Computed values

Crystal  Symmetry  System  Theory  Result
intermetallic Sc2NiPd  P4/mmm, tetragonal  superlattice with 2/2 periodicity  GGA-PBEsol  E_f -0.69 eV atom⁻¹
Cs6TeSe5  P31m, trigonal  -  N12-SX  strong optical absorption onset E_onset at 10 μm⁻¹ 4.261 eV; spectral reflectance at 589 nm 10.62 %; n at 589 nm 1.966; imaginary refractive index (589 nm) 0.002; n at 193 nm 1.495; imaginary refractive index (193 nm) 1.412